ScInO3 in No. 161; PBEsol; hole conductivity effective mass (directional harmonic mean): 1.810 m_e
Al3PAs2 in No. 8; PBEsol; hole conductivity effective mass (directional harmonic mean): 0.268 m_e; ΔE vs. Imm2 order: 1.792 meV/atom
TiO2 in P42/nmc, on the lattice of HfO2; PBEsol; hole conductivity effective mass (directional harmonic mean): 1.271 m_e [expt.: unstrained TiO2 (anatase, I41/amd): hole mass 0.8 m_e (298 K)]
Ca6N2PSb in No. 123; PBEsol; hole conductivity effective mass (directional harmonic mean): 0.179 m_e
Zn4Mg3O7 in No. 160, R3m order with 29% unlike pairs; PBE+D3; hole conductivity effective mass (directional harmonic mean): 0.883 m_e
ordered Sn0.75Ge0.75Si1.5N4 in No. 1, -2.25% biaxial strain in the (010) plane; r²SCAN (remark: doubtful); hole conductivity effective mass (directional harmonic mean): 1.531 m_e
Pb2TiSnO6 in Pmm2; optB88-vdW; hole conductivity effective mass (directional harmonic mean): 0.638 m_e
Li2KInF6 in Fm-3m; PBEsol; hole conductivity effective mass (directional harmonic mean): 1.855 m_e
w-BN in No. 186, +1.5% biaxial strain in the (0001) plane, other dimensions held; PBE; hole conductivity effective mass (directional harmonic mean): 0.702 m_e; ΔE vs. the undeformed cell: 8.330 meV/atom; mean in-plane stress (negative in compression): 14.64 GPa
ordered Ge1.5Si1.5N4 in No. 146; PBE+D3(BJ) (remark: doubtful); hole conductivity effective mass (directional harmonic mean): 1.488 m_e
ZrTiO4 in I41/amd, +1.5% biaxial strain in the (100) plane; PBE; hole conductivity effective mass (directional harmonic mean): 2.946 m_e; ΔE vs. the undeformed cell: 5.481 meV/atom; mean in-plane stress (negative in compression): 4.509 GPa
CaAl2HfO6 in R32; r²SCAN+rVV10; hole conductivity effective mass (directional harmonic mean): 0.954 m_e
VScCl8 in No. 3; PBE (remark: doubtful); hole conductivity effective mass (directional harmonic mean): 1.996 m_e
Cd3SSe2 in No. 119; optB88-vdW; hole conductivity effective mass (directional harmonic mean): 0.193 m_e
ZnBeS2 in No. 156; PBE; hole conductivity effective mass (directional harmonic mean): 0.563 m_e; Hill-averaged shear modulus GH: 43.03 GPa; polycrystalline Young's modulus (Hill): 109.1 GPa; elastic tensor component C11: 132.6 GPa; elastic tensor component C12: 51.07 GPa
Mg2SSe in P3m1; vdW-DF-C09; hole conductivity effective mass (directional harmonic mean): 0.794 m_e
cubic perovskite ZnRbF3 in No. 221, +0.5% biaxial strain in the (111) plane; WC+SOC (remark: doubtful); hole conductivity effective mass (directional harmonic mean): 1.151 m_e
ScCu2InO4 in C2/m; PBEsol (remark: doubtful); hole conductivity effective mass (directional harmonic mean): 3.297 m_e
In2GaBN4 in No. 8, at 6 GPa; PBE; hole conductivity effective mass (directional harmonic mean): 0.219 m_e
SnGeSiN4 in Pm, -1% uniaxial strain along [100]; PBEsol (remark: doubtful); hole conductivity effective mass (directional harmonic mean): 3.661 m_e
B3N2P in Imm2, +1.6% uniaxial strain along [100]; r²SCAN (remark: doubtful); hole conductivity effective mass (directional harmonic mean): 0.321 m_e
LiF, +0.8% uniaxial strain along [001]; LDA (remark: doubtful); hole conductivity effective mass (directional harmonic mean): 2.485 m_e
ReO3-type WO3, -0.5% biaxial strain in the (001) plane; r²SCAN (remark: doubtful); hole conductivity effective mass (directional harmonic mean): 1.641 m_e
SnGeS2 in Cmc21; LDA; hole conductivity effective mass (directional harmonic mean): 0.263 m_e